Calculated properties

Q: What does LC-ωPBE-D3(BJ)/SMD//B3LYP-D4 give for the aqueous oxidation of the Si-Si bond of SiH-Si at a corner of a ten-atom cage cut from silicon and capped with H, as on a (111) face (a cluster model of silicon) by H2SO5 (3 further explicit waters, etchant at 1 mol/L, its parts already together, one-step oxidation) (remark: this method missed its lab check; the change with temperature is unreliable)?
A: The log₁₀(k_TST/s⁻¹) per bond (80 °C, [preassociated etchant] = 1 M) is -12.3 and the log₁₀(k_TST/s⁻¹) per bond (130 °C, [preassociated etchant] = 1 M) is -10.4.

Q: What does ωB97M-V/C-PCM//B3LYP-D4 give for Si–Si bond rupture in aqueous medium with HF2⁻ as the etching species (silicon represented by the cluster SiH(SiH3)2–SiH3) (6 further explicit waters, etchant at 1 mol/L, associative path) (remark: this method missed its lab check; the change with temperature is unreliable; rough, as its top isn't a saddle)?
A: The common logarithm of the transition-state theory (TST) rate per bond per second in 1 molar etchant at 80 °C is -7.4.